We ran r2SCAN+D3(BJ) on a 2D sheet of Ti2PS2 [R-3m] (3 monolayers) and found that its work function is 5.70 eV.
When the (10-10) surface of NaLuO2 [R-3m] (4.8 Å film) is calculated with r²SCAN, the work function is 3.60 eV.
When InGaAl3Sb5 [Cm] is calculated with PBEsol, the longitudinal speed of sound in a polycrystal is 4.261 km/s, the transverse speed of sound in a polycrystal is 2.383 km/s and the elastic Debye temperature is 253.8 K.
When the (110) facet of Ag2GeTe3 [Cmc2_1] (t_film = 19.8 Å) is calculated with r²SCAN, the surface energy is 0.21 J/m².
When Ta2Pd9Te [P4/mmm] is calculated with r²SCAN, the density of states within about 0.4 eV of the Fermi level is 0.415 states/eV per atom.
When a 2D sheet of InGeS3 [C2/m] (2 monolayers) is calculated with rVV10, the cleavage energy is 0.38 J/m².
When a neutral Vac_Sr center in SrPdF6 [R-3] (periodic cell with 32 atoms) is calculated with PBEsol, the net spin moment of the cell is 2 μB and the largest spin moment on one atom is 0.251 μB.
We ran HSE06 on TiSn3S8 [C2/m] and found that its theoretical widest gap near the Fermi level is 0.841 eV and its theoretical gap between filled and empty levels is 0.841 eV.